{"formula": "originally adsorbate-free Ge(100) with buckled dimer rows in p(2×2) order, with 12.5 I nm⁻² added by adsorption", "case": "1.28 nm² surface cell", "xc": "r²SCAN+rVV10", "remark": "a lower structure may exist; a rebuilt layer, which a real surface needn't reach; from a provisional projection", "mean ICOHP in the starting surface of the germanium–germanium back bonds that remain intact, surface Ge subsequently bonded to 1 added I [eV]": -4.72, "mean ICOHP of the intact Ge–Ge back bonds after modification, for surface Ge bonded to 1 added I [eV]": -4.92}